Ba2ZrTiSe6 (space group P-3m1), at 1.5 GPa by PBEsol -> lattice parameter along the a axis 6.945 Å, c 6.053 Å, ρ<sub>calc</sub> 5.830 g/cc, mean nearest-neighbor separation 2.748 Å, shortest Zr–neighbor distance in the first coordination shell 2.640 Å, maximum first-shell bond length around zirconium 2.640 Å
InScZnO4 (space group R3m), -1% uniaxial strain along [11-20] by LDA -> lattice parameter along the a axis 3.377 Å, c 26.15 Å, ρ<sub>calc</sub> 5.622 g/cc, mean nearest-neighbor separation 2.006 Å, shortest Sc–neighbor distance in the first coordination shell 1.941 Å, maximum first-shell bond length around scandium 2.115 Å